DFT results

PET-OMat-S (machine-learned potential) predicts that A15 tantalum metal has an energy relative to the body-centred cubic (bcc) structure of 8.27 meV/atom.

TPSS predicts that hcp potassium metal (remark: doubtful: it includes the strain energy of another functional's geometry) has an energy relative to the body-centred cubic (bcc) structure of 2.21 meV/atom.

CHGNet 0.3.0 (machine-learned potential) gives cubic chromium metal (Fm-3m) an energy relative to the body-centred cubic (bcc) structure of 124.5 meV/atom.

r2SCAN+D3(BJ) predicts that fcc indium metal has an energy relative to the body-centred cubic (bcc) structure of -21.94 meV/atom.

PET-OMAD-S (machine-learned potential) gives hexagonal close-packed molybdenum an energy relative to the body-centred cubic (bcc) structure of 455.5 meV/atom.

r²SCAN predicts that fcc titanium (remark: doubtful: it includes the strain energy of another functional's geometry) has an energy relative to the body-centred cubic (bcc) structure of -71.34 meV/atom.

MEAM (force field) gives hcp copper an energy relative to the body-centred cubic (bcc) structure of -73.94 meV/atom.

GGA-PBEsol predicts that hcp niobium metal (P63/mmc) (remark: doubtful: it includes the strain energy of another functional's geometry) has an energy relative to the body-centred cubic (bcc) structure of 308.8 meV/atom.

EAM (force field) predicts that monoclinic elemental sodium (C2/m) has an energy relative to the body-centred cubic (bcc) structure of -3.23 meV/atom.

LDA predicts that cubic caesium (Fm-3m) (remark: doubtful: it includes the strain energy of another functional's geometry) has an energy relative to the body-centred cubic (bcc) structure of 0.63 meV/atom.

LDA predicts that α-cobalt metal (P63/mmc) (remark: doubtful: it includes the strain energy of another functional's geometry) has an energy relative to the body-centred cubic (bcc) structure of -147.8 meV/atom.

PET-OMat-S (machine-learned potential) predicts that cubic ytterbium (Fm-3m) has an energy relative to the body-centred cubic (bcc) structure of -81.69 meV/atom.

EAM (force field) predicts that alpha-zirconium has an energy relative to the body-centred cubic (bcc) structure of -51.71 meV/atom.

r²SCAN gives 4H-elemental silver (remark: doubtful: it includes the strain energy of another functional's geometry) an energy relative to the body-centred cubic (bcc) structure of -27.26 meV/atom.

r²SCAN gives cubic elemental iron (Im-3m) (starting from orthorhombic Fmmm) (remark: doubtful: it includes the strain energy of another functional's geometry) an energy relative to the body-centred cubic (bcc) structure of -5.82 meV/atom.